Simulation summary

Formula	Case	Functional	Remark	Result
Cu_Sc substitutional defect at the Al<sub>3</sub>Sc(111)/Ru(0001) coincidence-lattice interface	solute coverage 1 atom per 0.87 nm², 3:13 coincidence cell, 16.1° rotation, Ru strained 2.7% and 2.7%	RPBE	not checked against measurements; an idealized interface, with no sites tried inside the Ru	segregation energy at the most stable site, relative to a substitutional site in bulk Al<sub>3</sub>Sc (negative = favorable segregation) -1.29 eV
Ag substituting for Al at the Σ5 (310)[001] symmetric tilt grain boundary in L12 Al3Sc	substituting for Al 0.9 Å from the boundary plane, one solute atom per 1.06 nm²	r2SCAN	not checked against measurements	segregation energy relative to a substitutional site in bulk Al<sub>3</sub>Sc (negative = favorable segregation) -0.55 eV
substitutional Mn_Sc at the coincidence boundary between Al<sub>3</sub>Sc (111) and two graphene sheets	a single solute atom per 0.87 nm², 3:16 in-plane cell ratio, misoriented by 30°, graphene strained 1.8%/1.8%	r2SCAN+rVV10	not checked against measurements; an idealized interface, with no sites tried inside the graphene	segregation energy at the most stable site, relative to a substitutional site in bulk Al<sub>3</sub>Sc (negative = favorable segregation) -0.57 eV
P_Sc substitutional defect at the Al<sub>3</sub>Sc(111)/Ti(0001) coincidence-lattice interface	solute coverage 1 atom per 0.87 nm², 1:4 coincidence cell, 0° rotation, Ti strained -1.6% and -1.6%	r2SCAN	not checked against measurements; an idealized interface, with no sites tried inside the Ti	segregation energy at the most stable site, relative to a substitutional site in bulk Al<sub>3</sub>Sc (negative = favorable segregation) -2.11 eV